r²SCAN+rVV10 predicts that the reaction OH* + Hhfac → hfac* + H2O (Hhfac = hexafluoroacetylacetone (enol)) on amorphous Al2O3 with 7.2 OH per 100 Å² of surface (1.11 nm² supercell) (remark: one patch of a glass that a learned potential made; the slab has a lower form) has an Al–O bond length of the newly formed bond in the product of 1.83 Å.
r²SCAN+rVV10 gives the reaction O-H* + AlMe2(OiPr) → O-AlMe2* + iPrOH (first ligand exchange) on (101) surface of α-cristobalite SiO2 with 4.9 Q³ silanols per nm² (1.63 nm² supercell) a new Al-O bond length in the product of 1.74 Å.